| compound | system | functional | remark | BE(W 4f7/2) relative to the Fermi edge with single-line experimental calibration [eV] | ΔE_B(W 4f7/2) relative to the substrate line [eV] | initial-state part of BE(W 4f7/2) − BE(substrate W 4f7/2) [eV] | final-state relaxation term in BE(W 4f7/2) − BE(substrate W 4f7/2) [eV] |
|---|---|---|---|---|---|---|---|
| bare (110)-oriented tungsten surface | surface W atom (bonded to 10 W, and to 2 C and Hf of the adsorbate; 0.3 Å above the adsorbate-free surface's top heavy atom) beside intact adsorbed HfCp(NMe2)3, coverage = 0.88/nm2 | r²SCAN ΔSCF on r²SCAN+rVV10 geometries | its lab check passed, but had no case like this; partly dissociated, with a bond stretched by over 18% | 31.60 | 0.21 | 0.35 | -0.14 |